Computed values

At the binary-encounter-Bethe (BEB) theory on G0W0 levels//ωB97X-D3(BJ) level, gaseous InMe(OiPr) (name: isopropoxo(methyl)indium) (remark: not checked against measurements) shows an electron-impact TICS at 50 eV of 17.8 Å², an electron-impact TICS at 70 eV of 18.9 Å², an electron-impact TICS at 100 eV of 18.4 Å², an electron-impact TICS at 200 eV of 14.9 Å², an electron-impact TICS at 500 eV of 8.93 Å² and an electron-impact TICS at 1000 eV of 5.47 Å².
At the binary-encounter-Bethe (BEB) theory on Hartree-Fock orbitals with an ωB97M-V threshold level, gaseous NiMe2(cod) (name: (1,5-cyclooctadiene)dimethylnickel) (remark: not checked against measurements; its ionization threshold is unsure) shows an electron-impact TICS at 50 eV of 24.7 Å², an electron-impact TICS at 70 eV of 26.8 Å², an electron-impact TICS at 100 eV of 26.8 Å², an electron-impact TICS at 200 eV of 22.3 Å², an electron-impact TICS at 500 eV of 13.7 Å² and an electron-impact TICS at 1000 eV of 8.46 Å².